Computed values

## Ag3CaGe [P4mm]
PET-OMat-S (machine-learned potential) results
shear modulus (Hill average): 17.43 GPa
Young's modulus (Hill average): 47.54 GPa
elastic constant C11: 66.08 GPa
elastic constant C12: 44.99 GPa
elastic constant C13: 57.78 GPa
elastic constant C33: 93.20 GPa